Simulation summary

According to HSE06 (partly with r²SCAN force constants) + T-matrix and Boltzmann transport, the point defect Al_{C} in 4H-SiC (4H, hexagonal carbon site, -1 charge state, defect density 1e20 cm⁻³, electron-phonon scattering neglected, isotropic average) (remark: the same calculation in r2SCAN missed its lab check on dopants that give free carriers; the defect's scattering is probably a little low; from a small supercell, whose images affect the defect strongly) has a lattice thermal conductivity (T = 300 K, boundary mean free path Λb = 20 nm) of 23.7 W/mK, a lattice thermal conductivity (T = 300 K, boundary mean free path Λb = 100 nm) of 49.2 W/mK and a lattice thermal conductivity (T = 300 K, boundary mean free path Λb = 1000 nm) of 95.1 W/mK.